DFT results

r2SCAN+rVV10 gives PSe (space group C2/m) a zz component of the P electric-field-gradient tensor in its principal axis system of -10.2 ×10²¹ V/m², a P-site field-gradient asymmetry parameter of 0.36, a zz component of the Se electric-field-gradient tensor in its principal axis system of -47.6 ×10²¹ V/m² and a Se-site field-gradient asymmetry parameter of 0.33. r2SCAN gives Ti3ON3 (space group I-43m) an imaginary part of the interband dielectric function at 0.5 eV of 55, an imaginary part of the interband dielectric function at 0.75 eV of 19, an imaginary part of the interband dielectric function at 1 eV of 13, an imaginary part of the interband dielectric function at 1.25 eV of 6.9, an imaginary part of the interband dielectric function at 1.5 eV of 3.8 and an imaginary part of the interband dielectric function at 2 eV of 1.7. HSE06 predicts that RbAg2IrCl8 (space group P-1) has a largest sphere-integrated Ir moment magnitude of 0.53 μ_B, a largest sphere-integrated Cl moment magnitude of 0.23 μ_B and a largest sphere-integrated Ag moment magnitude of 0.21 μ_B. r2SCAN+rVV10 predicts that NiV2Se4S2 (space group C2/m) has a Ni 3d orbital occupancy per atom of 8.7, a DOS-weighted average of E − E_F over occupied Ni 3d states of -2.13 eV, a V 3d orbital occupancy per atom of 3.8, a DOS-weighted average of E − E_F over occupied V 3d states of -2.50 eV, a Se 4p orbital occupancy per atom of 4.3 and a DOS-weighted average of E − E_F over occupied Se 4p states of -3.35 eV. r2SCAN predicts that Bi2Zr6Sb (space group P-62m) has a N(E_F) including spin-orbit coupling of 0.87 per eV per atom. HSE06 gives BeYKF6 (space group P21/m) a computed band gap of 9.84 eV. r2SCAN+rVV10 gives C6H2Br2N2O (space group P212121) a formation energy from the elements of 0.18 eV/atom. r2SCAN predicts that Au2RhMg (space group I4/mmm) has a DOS at the Fermi level of 0.71 per eV per atom. r2SCAN predicts that BaUNi2As2 (space group P-3m1) has a V/N of 20.9 Å³ per atom. r2SCAN+rVV10 gives C14H10ClN3O3S (space group P-1) a distance between the nearest carbon and sulfur atoms of 1.68 angstrom and a distance between the nearest carbon and chlorine atoms of 1.73 angstrom. r2SCAN+rVV10 shifted to the HSE06 gap gives C16H10F2O3 (space group P-1) a zero-frequency electronic refractive index of 1.88, an optical permittivity ε_opt of 3.55, a n at 589 nm of 1.98, a Δn (long-wavelength limit) of 0.557, a birefringence Δn at 589 nm of 0.699 and a V_d of 10. r2SCAN predicts that La2Ni4Ge3Sb (space group P4mm) has a plasma frequency of 4.22 eV, an RMS Fermi velocity of 4.26 ×10⁵ m/s, a resistivity–mean free path product (ρλ) of 13.2 ×10⁻¹⁶ Ω m², a smallest principal plasma frequency of 3.89 eV, a largest intraband plasma frequency of 4.80 eV and an electrical resistivity times electron mean free path (ρ·λ) for transport along the best axis of 11.8 ×10⁻¹⁶ Ω m². r2SCAN+rVV10 gives TlEuCl3 (space group Cmcm) a distance between the nearest europium and chlorine atoms of 2.82 angstrom and a distance between the nearest thallium and chlorine atoms of 3.14 angstrom. r2SCAN+rVV10 predicts that HgCsBr2 (space group I-42m) has an energy above the convex hull of 36 meV atom⁻¹, a cohesive energy (E_coh) of 2.36 eV/atom, a D_calc of 5.47 g cm⁻³ and a formation enthalpy with spin-orbit coupling of -1.237 eV/atom. r2SCAN gives SnLaCa (space group P4/nmm) a real part of the dielectric function at 633 nm of 7.1 and an imaginary permittivity ε″ at 633 nm of 16. r2SCAN+rVV10 gives SnCu2BaSeS3 (space group P1) an E(VB) − E(VB−1) of 0.06 eV.